First-principles data

Within PBEsol, selenium grain-boundary diffusion along the CSL Σ5 (310)[001] symmetric tilt boundary in face-centred cubic silver (remark: the same calculation in r2SCAN missed its lab check) is found to have a ΔE_sub of Se relative to the most stable Se state there of 0.00 eV, a substitutional selenium–silver vacancy pair energy relative to the most stable selenium state there of 0.49 eV and a relative stability of the Se interstitial/interstitialcy (energy above the lowest-energy Se state there) of 0.29 eV.